Computed values

formula & case & theory & result \\
\hline
gaseous Pb(OH)4⁻ & doublet, anion of: tetrahydroxolead & ωB97X-D3(BJ) & min. Pb-O distance (centre to ligand) 2.139 angstrom; max. central atom-ligand distance d(Pb-O) 2.222 angstrom; θ$_{min}$(O–Pb–O) 90 deg; maximum O-Pb-O angle 169 deg \\
gaseous Pb(OH)2 & name: dihydroxolead & ωB97X-D3(BJ) & min. Pb-O distance (centre to ligand) 2.064 angstrom; max. central atom-ligand distance d(Pb-O) 2.088 angstrom; ∠O–Pb–O 90 deg \\